First-principles data

Calculations on monoclinic ordered Hf<sub>0.2</sub>Ti<sub>0.8</sub>N (C2/m) with DFT (r2SCAN) yield a density of states N(E) averaged over approximately E<sub>F</sub> ± 0.2 eV of 0.394 states/eV per atom. With DFT (PBE), we obtain for KLaNb2O6 (P4/mmm) (-1% biaxial strain in the (100) plane) a density of states N(E) averaged over approximately E<sub>F</sub> ± 0.2 eV of 0.280 states/eV per atom, a strain-induced change in total energy of 3.481 meV/atom and a ⟨σ<sub>∥</sub>⟩ (tension positive) of -4.114 GPa. With DFT (PBEsol), we obtain for tetragonal WTaC<sub>2</sub> (P4/mmm) (biaxial ε<sub>∥</sub> = +1.5%, (001) plane) a density of states N(E) averaged over approximately E<sub>F</sub> ± 0.2 eV of 0.406 states/eV per atom, a mean Fermi speed of 8.219 10⁵ m/s and a ⟨σ<sub>∥</sub>⟩ (tension positive) of 12.68 GPa. With PBEsol+U, we obtain for MgCuO2 (P-6m2) (+1% biaxial strain in the (0001) plane) a density of states N(E) averaged over approximately E<sub>F</sub> ± 0.2 eV of 0.331 states/eV per atom, a mean Fermi speed of 3.406 10⁵ m/s, a strain-induced change in total energy of 1.618 meV/atom and a ⟨σ<sub>∥</sub>⟩ (tension positive) of 2.421 GPa. Calculations on a two-dimensional (2D) nanosheet of TiTe<sub>2</sub> with DFT (LDA) yield a density of states N(E) averaged over approximately E<sub>F</sub> ± 0.2 eV of 0.498 states/eV per atom. With DFT (LDA), we obtain for orthorhombic InCu<sub>2</sub>Sb (Pmma) (with the lattice vectors of Ni<sub>2</sub>InSb) a density of states N(E) averaged over approximately E<sub>F</sub> ± 0.2 eV of 0.279 states/eV per atom. Calculations on orthorhombic Sn<sub>4</sub>Ni (Ccce) with SCAN (remark: doubtful) yield a density of states N(E) averaged over approximately E<sub>F</sub> ± 0.2 eV of 0.366 states/eV per atom. Calculations on orthorhombic CrCTe (Cmc2<sub>1</sub>) (with the lattice vectors of MoCTe) with PBE+D3(BJ) yield a density of states N(E) averaged over approximately E<sub>F</sub> ± 0.2 eV of 0.454 states/eV per atom, a spin polarisation in the vicinity of the Fermi level of 24.23 % and a largest single-site spin moment (m<sub>max</sub>) of 2.030 Bohr magnetons. With DFT (PBEsol), we obtain for rhombohedral CdPbTe<sub>2</sub> (R-3m) (uniaxial [0001] strain of +1.2%) a density of states N(E) averaged over approximately E<sub>F</sub> ± 0.2 eV of 0.116 states/eV per atom. With DFT (PBEsol), we obtain for tetragonal AlCuCs<sub>2</sub>I<sub>6</sub> (P4/mmm) a density of states N(E) averaged over approximately E<sub>F</sub> ± 0.2 eV of 0.139 states/eV per atom. With DFT (LDA), we obtain for Ti4Co5Ni (P4/mmm) (remark: doubtful) a density of states N(E) averaged over approximately E<sub>F</sub> ± 0.2 eV of 1.265 states/eV per atom and a largest single-site spin moment (m<sub>max</sub>) of 0.260 Bohr magnetons. With r²SCAN+rVV10, we obtain for Sc4C2Ge (R3m) a density of states N(E) averaged over approximately E<sub>F</sub> ± 0.2 eV of 0.414 states/eV per atom. With DFT (LDA), we obtain for full-Heusler AlRu<sub>2</sub>Ta (remark: doubtful) a density of states N(E) averaged over approximately E<sub>F</sub> ± 0.2 eV of 0.041 states/eV per atom. With DFT (PBEsol), we obtain for W2PtAl5 (P4/mmm) a density of states N(E) averaged over approximately E<sub>F</sub> ± 0.2 eV of 0.520 states/eV per atom. With DFT (PBEsol), we obtain for a sheet of FeTaSe4 (+3.6% uniaxial strain along a shortest lattice vector) a density of states N(E) averaged over approximately E<sub>F</sub> ± 0.2 eV of 0.303 states/eV per atom. With SCAN, we obtain for orthorhombic GaTlOSe (Pmm2) a density of states N(E) averaged over approximately E<sub>F</sub> ± 0.2 eV of 0.180 states/eV per atom and a mean Fermi speed of 9.674 10⁵ m/s.